Calculated properties

cubic AuCo4Nb (F-43m), point defect H_i^×, 24-atom host supercell
functional: hybrid DFT (HSE06)
remark: doubtful: the run may have ended in a false, metastable or unconverged electronic or spin state
N(E) within ~0.4 eV of EF: 0.307 states/eV per atom
spin polarization near the Fermi level: -8.52 %
total magnetic moment per cell: 24.94 μB
largest single-site spin moment (m_max): 2.064 μB

CaCu4Al8 (C2/m), Hg substituting for Al (14-fold site), 1 in 16
functional: DFT-PBEsol
N(E) within ~0.4 eV of EF: 0.239 states/eV per atom

RuO2 (Pa-3)
functional: r²SCAN+SOC
N(E) within ~0.4 eV of EF: 0.511 states/eV per atom

orthorhombic Nb11ScHf4C16 (Immm)
functional: HSE03
N(E) within ~0.4 eV of EF: 0.268 states/eV per atom